Computed values

AuScP$_{2}$ (space group P4/nmm, tetragonal) was studied in r²SCAN, where its mean interband ε″ (800–2500 nm) equals 21.

Within r²SCAN, K3Os2P3 (space group P21/m) is found to have a mean interband ε″ (800–2500 nm) of 8.6.